Calculated properties

At the rev-vdW-DF2 level, the MoO₂Br₂ + SiCl₃ → MoO₂Br + SiBrCl₃ reaction with all species adsorbed on Si-terminated Mo₃Si(110) shows a d(Mo–Br) at the transition state for the bond being cleaved of 3.33 Å, a Br-Si separation at the saddle point for the nascent bond of 3.02 Å, a magnitude of the imaginary frequency at the transition state in the rigid-slab approximation of 22 cm⁻¹, a Bader charge on the adsorbate in the transition state (net) of -2.79 e and a zero-point energy contribution to the forward activation barrier of -0.01 eV.
According to rev-vdW-DF2, the conversion of MoO₂Br₂* and H* into MoO₂Br* and HBr* over the silicon-terminated (10-11) facet of hexagonal MoSi₂ has a d(Mo–Br) at the transition state for the bond being cleaved of 3.04 Å, a Br-H separation at the saddle point for the nascent bond of 1.47 Å, a magnitude of the imaginary frequency at the transition state in the rigid-slab approximation of 29 cm⁻¹, a Bader charge on the adsorbate in the transition state (net) of -1.72 e and a zero-point energy contribution to the forward activation barrier of -0.03 eV.